According to PW91, δ-Ni2Al3 (under uniaxial strain of +2% in the [0001] direction) (remark: doubtful) has a strain energy of 4.482 meV atom⁻¹.
According to PET-OMAD-S (machine-learned potential), tetragonal Zn2SSe [P-4m2] ((001) biaxial strain, ε = +3%) has a strain energy of 9.396 meV atom⁻¹ and a mean in-plane normal stress in the tension-positive convention of 2.335 GPa.
At the r²SCAN level, tetragonal B2NAs [P-4m2] ((001) biaxial strain, ε = -2%) shows a strain energy of 11.56 meV atom⁻¹ and a mean in-plane normal stress in the tension-positive convention of -9.817 GPa.
According to optB88-vdW, Ruddlesden-Popper Ba2SnO4 [I4/mmm] (+1.6% uniaxial strain along [001]) has a strain energy of 1.855 meV atom⁻¹ and a uniaxial tensile stress (negative in compression) of 2.229 GPa.
According to PET-OMat-S+D3(BJ) (machine-learned potential), wurtzite silicon carbide ((10-10) biaxial strain, ε = -0.75%) has a strain energy of 2.002 meV atom⁻¹ and a mean in-plane normal stress in the tension-positive convention of -4.232 GPa.
At the GGA-PBEsol level, ScAlN2 [P3m1] (+2.4% biaxial strain in the (0001) plane, other dimensions held) shows a strain energy of 16.19 meV atom⁻¹ and a mean in-plane normal stress in the tension-positive convention of 8.599 GPa.
According to PET-OMat-S (machine-learned potential), rock-salt yttrium arsenide ((001) biaxial strain, ε = -4.5%) has a strain energy of 69.88 meV atom⁻¹ and a mean in-plane normal stress in the tension-positive convention of -11.26 GPa.
At the GGA-PBEsol level, tetragonal hafnium germanide Hf2Ge [I4/mcm] ((001) biaxial strain, ε = -1.2%) shows a strain energy of 5.310 meV atom⁻¹ and a mean in-plane normal stress in the tension-positive convention of -3.801 GPa.
According to GGA-PBEsol, rutile tin dioxide ((001) in-plane biaxial strain of -3%, no out-of-plane cell relaxation) has a strain energy of 30.70 meV atom⁻¹ and a mean in-plane normal stress in the tension-positive convention of -14.02 GPa.
At the GGA-PBEsol level, galena (PbS) [Fm-3m] (+3.6% biaxial strain in the (001) plane) shows a strain energy of 28.80 meV atom⁻¹ and a mean in-plane normal stress in the tension-positive convention of 4.570 GPa.
At the PET-MAD-S 1.6 (machine-learned potential) level, marcasite-type RuAs2 [Pnnm] (+2% biaxial strain in the (001) plane, other dimensions held) shows a strain energy of 16.62 meV atom⁻¹ and a mean in-plane normal stress in the tension-positive convention of 7.552 GPa.
According to PET-OMat-S (machine-learned potential), antifluorite magnesium stannide ((001) in-plane biaxial strain of +2%, no out-of-plane cell relaxation) has a strain energy of 5.192 meV atom⁻¹ and a mean in-plane normal stress in the tension-positive convention of 1.651 GPa.
According to AM05, body-centered tetragonal indium (under uniaxial strain of +1% in the [100] direction) (remark: doubtful) has a strain energy of -0.486 meV atom⁻¹.
According to PET-MAD-S 1.6 (machine-learned potential), Ba [Im-3m] (+1.2% uniaxial strain along [111]) has a strain energy of 0.524 meV atom⁻¹ and a uniaxial tensile stress (negative in compression) of 0.217 GPa.
According to GGA-PBEsol, tetragonal indium aluminum antimonide InAlSb2 [P-4m2] ((001) biaxial strain, ε = -1.5%) has a strain energy of 3.186 meV atom⁻¹ and a mean in-plane normal stress in the tension-positive convention of -1.085 GPa.
According to DFT-LDA, rhombohedral NaNCO [R3m] ((0001) biaxial strain, ε = -1.2%) has a strain energy of 0.565 meV atom⁻¹ and a mean in-plane normal stress in the tension-positive convention of -0.598 GPa.
According to CHGNet 0.3.0 (machine-learned potential), AlB2-type MgB2 [P6/mmm] (-1.6% uniaxial strain along [0001]) has a strain energy of 1.103 meV atom⁻¹ and a uniaxial tensile stress (negative in compression) of -1.898 GPa.
According to DFT-LDA, HfSiC2 [R3m] (+1% biaxial strain in the (0001) plane) has a strain energy of 2.680 meV atom⁻¹ and a mean in-plane normal stress in the tension-positive convention of 3.370 GPa.
According to modified Tersoff (force field), hexagonal diamond Si [P63/mmc] (+1.5% biaxial strain in the (10-10) plane) has a strain energy of 6.004 meV atom⁻¹ and a mean in-plane normal stress in the tension-positive convention of 3.114 GPa.
At the LAK level, MgZnTe2 [P-4m2] (-4.5% biaxial strain in the (001) plane, other dimensions held) shows a strain energy of 42.98 meV atom⁻¹ and a mean in-plane normal stress in the tension-positive convention of -5.108 GPa.
According to PET-MAD-S 1.6 (machine-learned potential), hcp rhenium [P6_3/mmc] ((10-10) biaxial strain, ε = -3%) has a strain energy of 44.64 meV atom⁻¹ and a mean in-plane normal stress in the tension-positive convention of -18.62 GPa.
According to GGA-PBE, zinc-blende ZnO ((001) biaxial strain, ε = +2.4%) has a strain energy of 4.187 meV atom⁻¹ and a mean in-plane normal stress in the tension-positive convention of 2.237 GPa.
At the PBE+D3(BJ) level, cubic boron nitride (BN) [F-43m] ((001) biaxial strain, ε = +0.5%) shows a strain energy of 0.728 meV atom⁻¹ and a mean in-plane normal stress in the tension-positive convention of 4.387 GPa.
At the RPBE level, trigonal tin silicide SnSi3 [P3m1] ((0001) biaxial strain, ε = -2.4%) shows a strain energy of 14.28 meV atom⁻¹ and a mean in-plane normal stress in the tension-positive convention of -4.062 GPa.
According to MACE-MPA-0 (machine-learned potential), cubic boron arsenide (under uniaxial strain of +4.5% in the [111] direction) has a strain energy of 22.41 meV atom⁻¹ and a uniaxial tensile stress (negative in compression) of 11.59 GPa.
According to Stillinger-Weber (force field), zinc selenide (ZnSe) ((111) biaxial strain, ε = +1%) has a strain energy of 1.605 meV atom⁻¹ and a mean in-plane normal stress in the tension-positive convention of 1.144 GPa.
According to PET-MAD-S 1.6 (machine-learned potential), CuAu-ordered AlGaAs2 [P-4m2] ((110) biaxial strain, ε = -1.2%) has a strain energy of 2.267 meV atom⁻¹ and a mean in-plane normal stress in the tension-positive convention of -1.319 GPa.
At the GGA-PBE level, rock-salt calcium selenide (+3% strain along [001], no Poisson relaxation) shows a strain energy of 6.918 meV atom⁻¹ and a uniaxial tensile stress (negative in compression) of 2.639 GPa.
At the PET-OMAD-S (machine-learned potential) level, layered lithium cobalt oxide [R-3m] ((0001) biaxial strain, ε = +1.5%) shows a strain energy of 4.889 meV atom⁻¹ and a mean in-plane normal stress in the tension-positive convention of 6.472 GPa.
At the Stillinger-Weber (force field) level, tetragonal Zn2SeTe [P-4m2] (under uniaxial strain of +3% in the [001] direction) shows a strain energy of 4.516 meV atom⁻¹ and a uniaxial tensile stress (negative in compression) of 1.900 GPa.
According to PBE+D4, gallium arsenide (GaAs) ((001) in-plane biaxial strain of -4.5%, no out-of-plane cell relaxation) has a strain energy of 51.26 meV atom⁻¹ and a mean in-plane normal stress in the tension-positive convention of -8.874 GPa.
At the MACE-MPA-0 (machine-learned potential) level, BeZnSeTe [R3m] (+1% uniaxial strain along [0001]) shows a strain energy of 0.813 meV atom⁻¹ and a uniaxial tensile stress (negative in compression) of 1.114 GPa.